{"formula": "CsAlSe₂", "sg": "C2/c", "case": "(100) surface, film thickness 10.6 Å", "xc": "PBEsol+D3", "calculated minimum direct band gap [eV]": 2.481}
{"formula": "Zr₃TiSe₈", "sg": "R3̄m", "case": "freestanding sheet, 2 ML", "xc": "r2SCAN+D3(BJ)", "calculated minimum direct band gap [eV]": 0.335}
{"formula": "Mg₂Cd₂S₃Te", "sg": "P3m1", "xc": "DFT-PBEsol", "calculated minimum direct band gap [eV]": 0.193}
{"formula": "ZrGeO4", "sg": "I41/amd", "case": "(110) surface, 4.7 Å film", "xc": "AM05", "calculated minimum direct band gap [eV]": 3.436}